Compound, System, Functional, Closest O(ads)–Ru(surf) contact [Å], Intra-adsorbate C–H bond length [Å], d(C–C) in the adsorbate [Å], Intra-adsorbate C–O bond length [Å], Intra-adsorbate O–H bond length [Å]
CH3CH2OH on Ru(0001) with 1.3 hfac nm⁻² preadsorbed, "1.59 nm² cell, hfac: hexafluoroacetylacetonate", rev-vdW-DF2, 2.12, 1.10, 1.51, 1.45, 1.00